When GaAsO4 (hexagonal, P3121) is measured, the density is 4.2 g/cm³ (calculated from X-ray cell). DFT-r2SCAN predicts that gallium arsenate [F-43m] has a mass density of 2.732 g/cm^3, a mean nearest-neighbour (NN) spacing of 1.680 Å, a unit-cell parameter a of 7.975 Å and a ⟨dNN⟩ (As site, 4-fold coordination) of 1.657 Å.
DFT-r2SCAN predicts that MgZnZr2Rh2 intermetallic [Imma] has a mass density of 7.758 g/cm^3, a mean nearest-neighbour (NN) spacing of 2.744 Å, a unit-cell parameter a of 4.613 Å, a b lattice parameter of 4.622 Å, a c-axis lattice parameter of 19.19 Å and an average distance from Mg to its 14 nearest neighbors of 2.936 Å.
DFT-r2SCAN predicts that As2 Ba4 Br1 I1 [R-3m] has a mass density of 4.632 g/cm^3, a mean nearest-neighbour (NN) spacing of 3.354 Å, a unit-cell parameter a of 4.814 Å, a c-axis lattice parameter of 48.55 Å and a mean first-shell distance ⟨R⟩ for the Ba site of 3.356 Å.
DFT-r2SCAN gives Ba6 S5 Te1 [C2/m] a mass density of 4.409 g/cm^3, a mean nearest-neighbour (NN) spacing of 3.185 Å, a unit-cell parameter a of 8.011 Å, a b lattice parameter of 13.87 Å, a c-axis lattice parameter of 8.000 Å and a β (conventional cell) of 109.5 deg.
DFT-HSE06 gives Cd1 Cs1 Na1 S4 Sn1 [I-4] a mass density of 3.651 g/cm^3, a mean nearest-neighbour (NN) spacing of 2.607 Å, a unit-cell parameter a of 7.132 Å, a c-axis lattice parameter of 9.213 Å and a ⟨dNN⟩ (Cs site, 4-fold coordination) of 3.387 Å.
DFT-r2SCAN gives Hf2Zr4Ga3O3 [P1] a mass density of 8.632 g/cm^3, a mean nearest-neighbour (NN) spacing of 2.434 Å, a unit-cell parameter a of 5.435 Å, a b lattice parameter of 5.436 Å, a c-axis lattice parameter of 7.581 Å and an average distance from Hf to its 3 nearest neighbors of 2.284 Å.
DFT-HSE06 gives the cesium rubidium iridium oxide Cs2RbIrO6 [Fm-3m] a mass density of 5.395 g/cm^3, a mean nearest-neighbour (NN) spacing of 2.222 Å, a unit-cell parameter a of 9.234 Å and a ⟨dNN⟩ (Rb site, 6-fold coordination) of 2.782 Å.
DFT-r2SCAN gives Cd1 Pb1 S1 Se1 [P3m1] a mass density of 6.280 g/cm^3, a mean nearest-neighbour (NN) spacing of 2.633 Å, a unit-cell parameter a of 4.269 Å, a c-axis lattice parameter of 7.216 Å and a ⟨dNN⟩ (Cd site, 4-fold coordination) of 2.644 Å.